First-principles data

the reaction CH3C(C)CH2* → CH3C(C)CH* + H* on Ru(0001) / rev-vdW-DF2 (remark: this method missed its lab check) / activation barrier from the adsorbed reactant: 0.34 eV